{"formula": "non-crystalline HfO2 with 6.7 surface OH groups per square nanometer", "case": "reaction Hf(NEtMe)4 → HfC12H32N4(H)* (in which the surface's O-H bond parts, with what it took from the surface in brackets; Hf(NEtMe)4 = tetrakis(ethylmethylamido)hafnium) at a full inhibitor layer of bis(dimethylamino)dimethylsilane (bound by SiMe2(NMe2)2 + H* → SiC4H12N* + C2H7N; 1.7 per nm²), surface cell area 1.19 nm², p = 10 Pa", "xc": "transition-state theory on r²SCAN+rVV10", "remark": "not checked against measurements; a product has no bond to the surface, and might desorb; one patch of a glass that a learned potential made; the product can fall back, so it assumes a further step that takes 1 s; with estimated vibrations", "log10 of the site-normalised net rate (s⁻¹) at 150 °C, parallel reactions not considered": -12.0, "log10 of the site-normalised net rate (s⁻¹) at 250 °C, parallel reactions not considered": -13.6, "log10 of the site-normalised net rate (s⁻¹) at 350 °C, parallel reactions not considered": -14.7}
{"formula": "pristine Ru(0001)", "case": "reaction [C6H5N]H* + Ru(dmpd)2 → [C6H5N]Ru(dmpd)* + Hdmpd (Ru(dmpd)2 = bis(2,4-dimethylpentadienyl)ruthenium) at a full inhibitor layer of aniline (bound by aniline → C6H6N* + ½ H2; 1.9 per nm²), surface cell area 1.57 nm², p = 10 Pa", "xc": "transition-state theory on rev-vdW-DF2//r²SCAN+rVV10", "remark": "not checked against measurements; a spectator ligand has slipped on or left its metal; with estimated vibrations", "log10 of the site-normalised net rate (s⁻¹) at 150 °C, parallel reactions not considered": -17.3, "log10 of the site-normalised net rate (s⁻¹) at 250 °C, parallel reactions not considered": -14.5, "log10 of the site-normalised net rate (s⁻¹) at 350 °C, parallel reactions not considered": -12.6}
{"formula": "pristine W(110)", "case": "reaction HfCp(NMe2)3 → Hf(C5H5)(NMe2)2* + NMe2* (HfCp(NMe2)3 = (cyclopentadienyl)tris(dimethylamido)hafnium) at a full inhibitor layer of butylamine (bound by BuNH2 → C4H10N* + ½ H2; 6.1 per nm²), surface cell area 1.48 nm², p = 10 Pa", "xc": "transition-state theory on rev-vdW-DF2//r²SCAN+rVV10", "remark": "not checked against measurements; a surface atom is drawn up, over an unknown barrier; from a constrained structure, not a true saddle; the final products' energy is unknown; with estimated vibrations", "log10 of the site-normalised net rate (s⁻¹) at 150 °C, parallel reactions not considered": -130.2, "log10 of the site-normalised net rate (s⁻¹) at 250 °C, parallel reactions not considered": -106.7, "log10 of the site-normalised net rate (s⁻¹) at 350 °C, parallel reactions not considered": -90.7}
{"formula": "TiN(100) (clean surface)", "case": "reaction Ru(EtCp)2 → C14H17Ru* + H* (by C-H scission, on the surface's metal atoms; Ru(EtCp)2 = bis(ethylcyclopentadienyl)ruthenium) at a full inhibitor layer of acetic acid (bound by AcOH → C2H3O2* + ½ H2; 5.6 per nm²), less one molecule per cell,, surface cell area 1.78 nm², p = 10 Pa", "xc": "transition-state theory on rev-vdW-DF2//r²SCAN+rVV10", "remark": "not checked against measurements; assumes that the H is carried off; its electronic state is in doubt; no saddle was found; other bonds change too; the products lie above the transition state; with estimated vibrations", "log10 of the site-normalised net rate (s⁻¹) at 150 °C, parallel reactions not considered": -8.6, "log10 of the site-normalised net rate (s⁻¹) at 250 °C, parallel reactions not considered": -7.2, "log10 of the site-normalised net rate (s⁻¹) at 350 °C, parallel reactions not considered": -6.1}
{"formula": "methylated amorphous SiO2 with 2.8 Si-CH3/nm² and 1.4 OH/nm² (model of SiOCH)", "case": "reaction O-[C6H15Si]* + Ru(EtCp)2 → O-Ru(EtCp)* + [C6H15Si]EtCp (Ru(EtCp)2 = bis(ethylcyclopentadienyl)ruthenium) at a full inhibitor layer of (tert-butyl)(dimethylamino)dimethylsilane (bound by SiMe2(tBu)(NMe2) + H* → SiC6H15* + C2H7N; 0.7 per nm²), surface cell area 1.45 nm², p = 10 Pa", "xc": "transition-state theory on optB88-vdW//r²SCAN+rVV10", "remark": "not checked against measurements; a structure isn't fully relaxed; from a constrained structure, not a true saddle; one patch of a glass that a learned potential made; the final products' energy is unknown; the slab may have a lower form; with estimated vibrations", "log10 of the site-normalised net rate (s⁻¹) at 150 °C, parallel reactions not considered": -29.9, "log10 of the site-normalised net rate (s⁻¹) at 250 °C, parallel reactions not considered": -24.4, "log10 of the site-normalised net rate (s⁻¹) at 350 °C, parallel reactions not considered": -20.7}
{"formula": "2×1-reconstructed Si(100) with both atoms of each dimer terminated by one H apiece", "case": "reaction Si-H* + Hf(MeCp)2Me2 → Si-Me* + HfH(MeCp)2Me (Hf(MeCp)2Me2 = dimethylbis(methylcyclopentadienyl)hafnium), surface cell area 1.18 nm², p = 10 Pa", "xc": "transition-state theory on optB88-vdW//r²SCAN+rVV10", "remark": "r2SCAN+rVV10 missed its lab check on sticking probabilities; crowded by its periodic images; with estimated vibrations", "log10 of the site-normalised net rate (s⁻¹) at 150 °C, parallel reactions not considered": -8.1, "log10 of the site-normalised net rate (s⁻¹) at 250 °C, parallel reactions not considered": -7.0, "log10 of the site-normalised net rate (s⁻¹) at 350 °C, parallel reactions not considered": -6.2, "log10 of the site-normalised net rate (s⁻¹) at 450 °C, parallel reactions not considered": -5.6}
{"formula": "amorphous Si3N4 with surface densities of 4.3 NH2 and 4.3 NH per nm²", "case": "reaction Mo(C6H6)2 → Mo(C6H6)* + C6H6 at a full inhibitor layer of acetic acid (bound by AcOH + NH2* → C2H3O2* + NH3; 4.3 per nm²), less one molecule per cell,, surface cell area 1.16 nm², p = 10 Pa", "xc": "transition-state theory on HSE06-D3(BJ)//r²SCAN+rVV10", "remark": "not checked against measurements; a structure isn't fully relaxed; its edge-sharing tetrahedra may be unusually reactive; one patch of a glass that a learned potential made; the slab has a lower form; with estimated vibrations", "log10 of the site-normalised net rate (s⁻¹) at 150 °C, parallel reactions not considered": -10.8, "log10 of the site-normalised net rate (s⁻¹) at 250 °C, parallel reactions not considered": -8.1, "log10 of the site-normalised net rate (s⁻¹) at 350 °C, parallel reactions not considered": -6.4}
{"formula": "pristine Mo(110)", "case": "reaction [C4H9S]* + Mo(MeCp)(CO)2(NO) → [C4H9S]Mo(MeCp)(CO)(NO)* + CO (Mo(MeCp)(CO)2(NO) = dicarbonyl(methylcyclopentadienyl)(nitrosyl)molybdenum) at a full inhibitor layer of butanethiol (bound by BuSH → C4H9S* + ½ H2; 5.9 per nm²), less one molecule per cell,, surface cell area 1.54 nm², p = 10 Pa", "xc": "transition-state theory on r²SCAN+rVV10", "remark": "not checked against measurements; from a constrained structure, not a true saddle; other bonds change too; the top may be a constrained point on the way into the layer; with estimated vibrations", "log10 of the site-normalised net rate (s⁻¹) at 150 °C, parallel reactions not considered": -21.0, "log10 of the site-normalised net rate (s⁻¹) at 250 °C, parallel reactions not considered": -17.4, "log10 of the site-normalised net rate (s⁻¹) at 350 °C, parallel reactions not considered": -15.0}
{"formula": "pristine Cu(111)", "case": "reaction RuO4 → RuO3* + O* at a full inhibitor layer of diethyl sulfide (bound by Et2S → C4H9S* + ½ H2; 2.7 per nm²), surface cell area 1.48 nm², p = 10 Pa", "xc": "transition-state theory on rev-vdW-DF2//r²SCAN+rVV10", "remark": "not checked against measurements; from a constrained structure, not a true saddle; the inhibitors move aside, over an unknown barrier; the product can fall back, so it assumes a further step that takes 1 s; with estimated vibrations", "log10 of the site-normalised net rate (s⁻¹) at 150 °C, parallel reactions not considered": -6.8, "log10 of the site-normalised net rate (s⁻¹) at 250 °C, parallel reactions not considered": -5.3, "log10 of the site-normalised net rate (s⁻¹) at 350 °C, parallel reactions not considered": -4.4}
{"formula": "bare amorphous Al2O3", "case": "reaction HfCl4 → HfCl3* + Cl*, 1.11 nm² cell, gas at 10 Pa", "xc": "transition-state theory on r²SCAN+rVV10", "remark": "this method missed its lab check on sticking probabilities; one patch of a glass that a learned potential made; the product can fall back, so it assumes a further step that takes 1 s", "log10 of the site-normalised net rate (s⁻¹) at 150 °C, parallel reactions not considered": 2.1, "log10 of the site-normalised net rate (s⁻¹) at 250 °C, parallel reactions not considered": 1.7, "log10 of the site-normalised net rate (s⁻¹) at 350 °C, parallel reactions not considered": 1.5, "log10 of the site-normalised net rate (s⁻¹) at 450 °C, parallel reactions not considered": 1.3}
{"formula": "non-crystalline Ta2O5 with 4.7 surface OH groups per square nanometer", "case": "reaction OH* + aniline → NHPh* + H2O, surface cell area 1.27 nm², p = 10 Pa", "xc": "transition-state theory on HSE06-D3(BJ)//r²SCAN+rVV10", "remark": "r2SCAN+rVV10 missed its lab check on sticking probabilities; one patch of a glass that a learned potential made; the slab has a lower form", "log10 of the site-normalised net rate (s⁻¹) at 150 °C, parallel reactions not considered": -3.2, "log10 of the site-normalised net rate (s⁻¹) at 250 °C, parallel reactions not considered": -0.3, "log10 of the site-normalised net rate (s⁻¹) at 350 °C, parallel reactions not considered": 0.2, "log10 of the site-normalised net rate (s⁻¹) at 450 °C, parallel reactions not considered": 0.1}
{"formula": "wz-CoO(0001) with 5.7 bridging OH nm⁻², as a model of the native oxide on cobalt", "case": "reaction [C4H9S]* + Ru(EtCp)2 → EtCp* + [C4H9S]Ru(EtCp) (Ru(EtCp)2 = bis(ethylcyclopentadienyl)ruthenium) at a full inhibitor layer of butanethiol (bound by BuSH + OH* → C4H9S* + H2O; 5.7 per nm²), surface cell area 1.40 nm², p = 10 Pa", "xc": "transition-state theory on r²SCAN+rVV10", "remark": "not checked against measurements; a structure isn't fully relaxed; from a constrained structure, not a true saddle; the final products' energy is unknown; with estimated vibrations", "log10 of the site-normalised net rate (s⁻¹) at 150 °C, parallel reactions not considered": -110.0, "log10 of the site-normalised net rate (s⁻¹) at 250 °C, parallel reactions not considered": -89.3, "log10 of the site-normalised net rate (s⁻¹) at 350 °C, parallel reactions not considered": -75.1}
{"formula": "AlN(0001) (3 NH2 + 1 NH3 on every four surface Al atoms) with the surface product of N-H* + MoCl5 → N-MoCl4* + HCl", "case": "reaction MoCl4* + H2 → MoHCl3* + HCl, surface cell area 1.00 nm², p = 10 Pa", "xc": "transition-state theory on rev-vdW-DF2//r²SCAN+rVV10", "remark": "not checked against measurements; the polar slab has an unscreened field; the precursor's own reaction is doubtful", "log10 of the site-normalised net rate (s⁻¹) at 150 °C, parallel reactions not considered": -12.8, "log10 of the site-normalised net rate (s⁻¹) at 250 °C, parallel reactions not considered": -9.7, "log10 of the site-normalised net rate (s⁻¹) at 350 °C, parallel reactions not considered": -7.7, "log10 of the site-normalised net rate (s⁻¹) at 450 °C, parallel reactions not considered": -6.2}